DFT results

TiVO3 (R-3) by r2SCAN+U → shear modulus 89 GPa, Young's modulus 231 GPa
BiTa2O6F (Imma, No. 74) by r2SCAN meta-GGA → formation energy -2.70 eV per atom